Within SevenNet-0 (machine-learned potential), the Nb-Ni compound NbNi₈ (I4/mmm) is found to have a bulk modulus of 208 GPa.

Within vdW-DF2, La2Fe4AsPN2 (Amm2) (spins ferromagnetic) is found to have a magnetic moment of 0.0 μB per atom.

Within LDA, the lanthanum manganese titanium germanide LaMnTiGe₂ (I4̄m2) (remark: without LO-TO splitting) is found to have a highest zone-center phonon of 307 cm⁻¹.

the Pt-Au-Sn compound Pt₃AuSn₈ (R3̄) (at 3 GPa) was studied in mBEEF, where its density of states within about 0.4 eV of the Fermi level equals 0.469 states/eV per atom.

Within r2SCAN, the lead platinum oxide PbPtO₄ (I4₁md) is found to have a formation energy of -0.8 eV per atom.

Within HSE12s+SOC, the niobium platinum germanide NbPtGe (Pnma) is found to have a density of states within about 0.4 eV of the Fermi level of 0.443 states/eV per atom.

Within HISS, the manganese iron aluminum sulfide Mn₂Fe₃AlS₈ (R3̄m) is found to have a largest spin moment on one atom of 4.398 μB.

Within PBEsol, K2S3 (Cmc21) (+1.6% uniaxial strain along [100]) (remark: without LO-TO splitting) is found to have a highest zone-center phonon of 449 cm⁻¹.

Within optB86b-vdW, the sodium calcium lutetium hydride NaCaLuH₆ (P6̄) is found to have a volume of 11 Å³ per atom.

Within HLE17, the osmium thallium bromide OsTlBr₆ (R3̄m) (lattice parameters set to OsTlCl₆ values) is found to have a magnetic moment of 0.0 μB per atom.

CdFO₂Sb (P2₁/m) was studied in MS-B86bl, where its hole mass (harmonic mean over directions) equals 0.825 m_e.

Al₄GaN₂P₄Sb (Cm) was studied in SCAN+rVV10, where its hole mass (harmonic mean over directions) equals 0.772 m_e.

Within HSE06, FePt2Pd (Pmmm) is found to have a volume of 15 Å³ per atom.

Within PBEsol, a sheet of Ge3S4Se2 (on the lattice of Sn3S4Se2) is found to have a mean distance to the nearest neighbour of 2.491 Å, a height between the outermost atoms of 2.938 Å and a mean distance from the Ge site to its 6 nearest neighbours of 2.531 Å.

SrCuMnGe2 (I-4m2) (+3% uniaxial strain along [001]) was studied in TM (remark: doubtful: the cell isn't fully relaxed), where its volume equals 19 Å³ per atom.

MgHg3Se3Te (P3m1) was studied in PBEsol, where its volume equals 30 Å³ per atom.